## SrAgBi2O6 (space group Cmmm)
PBEsol results
formation energy: -1.29 eV per atom

## Ac2ZnO4 (space group I4/mmm)
r2SCAN results
formation energy: -3.02 eV per atom

## Ba$_{2}$CdO$_{2}$F$_{2}$ (space group I4/mmm)
r2SCAN+rVV10 results
formation energy: -2.94 eV per atom

## BaAg2Ge2 (space group I4/mmm)
PBEsol results
formation energy: -0.38 eV per atom